- Fe₄RuSi₅ (R3̄m): GGA-PBEsol modulus of rigidity 115 GPa, Young's modulus (Y) 301 GPa
- CdZnGeSiAs₄ (I4̄), wavelength: 630, thickness: 500, diameter: 5, bias: 0, gap: HSE06, bands: semilocal: AMSET (on r2SCAN's bands) photodiode electron mobility μn 4938.8 cm² V⁻¹ s⁻¹, mobility μp of holes in the photodiode material 536.8 cm² V⁻¹ s⁻¹
- AgZn₂AlTe₄ (I4̄2m): r2SCAN+rVV10 ΔHf -0.46 eV per atom
- Hf₂ZrO₃ (P6̄2m), temperature: 300: HSE (remark: k-mesh untested) κL along the highest-κL direction (BTE, HSE06, 300 K) 26.08 W/(m·K), HSE06-BTE average κ_lat at 300 K with no isotope scattering 26.39 W/(m·K), lattice contribution to the a-axis thermal conductivity at 300 K (HSE06 + BTE) 26.08 W/(m·K), BTE-calculated LTC along the b axis at 300 K using HSE06 26.08 W/(m·K), BTE-predicted c-direction phonon thermal conductivity κph at 300 K in HSE06 23.30 W/(m·K)
- Cu₂ZnTi₂Ta₂O₁₂ (P222): r2SCAN+U calculated density 6.74 g/cm^3, formation energy with respect to competing phases 27 meV/atom
- ScW₂B₆ (R3̄m): r²SCAN modulus of rigidity 245 GPa, Young's modulus (Y) 569 GPa
- Rb₂K₄O (P2₁/m): r²SCAN photon-energy span of the hyperbolic band 0.00 eV, CIELAB chroma 22, L* colour parameter 73, a* (+ red, − green) 1, b* component in CIE L*a*b* color space 22, minimum principal-axis plasma energy ħω_p,min 2.38 eV
- InAlSe3S2 (Cc): at 0 K, r2SCAN largest clamped electro-optic coefficient 27.39 pm/V, largest n³r at constant strain 645.8 pm/V, largest clamped electro-optic figure of merit n³r/ε with ε along the field 38.32 pm/V